- CaMg6VO8 (P4/mmm), neutral Mg vacancy (site 1 of 3), 32-atom cell: SCAN0 M_tot per cell 4 μ_B, largest local spin magnetic moment μ_spin 1.867 μ_B